First-principles data

According to r2SCAN+U, the cesium copper titanium fluoride CsCuTiF₇ in Cmcm, orthorhombic has a crystallographic density D_x of 3.93 g/cc and an energy relative to competing phases of 55 meV atom⁻¹.

According to r2SCAN+rVV10, Sc₃CNCl₂ in P3m1, trigonal has a crystallographic density D_x of 3.45 g/cc and a crystal binding energy relative to isolated atoms of 5.85 eV atom⁻¹.

At the r²SCAN level, Sr2ZrReO6 in Pmc21 shows a crystallographic density D_x of 6.92 g/cc and a crystal binding energy relative to isolated atoms of 6.33 eV atom⁻¹.

At the r2SCAN+rVV10 level, CsBaSb in F-43m shows a crystallographic density D_x of 4.21 g/cc and a crystal binding energy relative to isolated atoms of 2.79 eV atom⁻¹.

Experimentally, SrMoO3 (perovskite, Pm-3m) has a density of 6.12 g/cm³ (from unit-cell volume). At the r2SCAN+U level, the strontium molybdenum oxide SrMoO₃ in P2₁/m, monoclinic shows a crystallographic density D_x of 5.99 g/cc and an energy relative to competing phases of -34 meV atom⁻¹.

In experiments on SnS (orthorhombic, Pnma), the density is 5.08 g/cm³. At the optB86b-vdW level, β-SnS in Cmcm shows a crystallographic density D_x of 5.23 g/cc and an energy relative to competing phases of 11 meV atom⁻¹.

At the GGA-PBE level, Er₃Pd₂ZnAl₃ intermetallic in P6̄2m, hexagonal shows a crystallographic density D_x of 8.06 g/cc and a total DOS at the Fermi energy of 0.48 per eV per atom.

Experiment gives GeI2 (P-3m1) a cohesive energy of 2.31 eV per atom (heats of formation). According to r2SCAN+rVV10, 1T-GeI₂ has a crystallographic density D_x of 5.09 g/cc, an energy relative to competing phases of -42 meV atom⁻¹ and a crystal binding energy relative to isolated atoms of 2.63 eV atom⁻¹.